Calculated properties

intermetallic V₄Rh [No. 12] was studied in optB88-vdW (remark: doubtful: it includes the strain energy of another functional's geometry), where its formation energy from the elements equals -0.2 eV per atom.

Within r²SCAN, CsCl-type CaPd [No. 221] is found to have a lattice parameter a of 3.506 Å, a ρ_calc of 5.647 g/cm^3, an average distance from each atom to its closest neighbor of 3.036 Å and a shortest interatomic distance of 3.036 Å. In experiments on CaPd (Pm-3m), a = 3.518 Å (cP2).

Within r²SCAN, Ta2MoWSi2C6 [Cm] is found to have a volume of 12 A^3/atom.

the (100) intermetallic TaW₂ surface [No. 12] (t_film = 9.6 Å) was studied in EAM (force field), where its surface energy γ equals 2.7 J/m².